First-principles data

According to r2SCAN+rVV10, the TaO2 (110) (P42/mnm)/BAs (111)A (F-43m) interface, lattice match 3 has a d_min (film–substrate) of 1.42 Å and an interface dipole barrier of 0.170 eV.
At the r2SCAN+rVV10 level, the YSb (100) (Fm-3m)/BAs (100) (F-43m) interface, lattice match 2 shows a d_min (film–substrate) of 2.59 Å.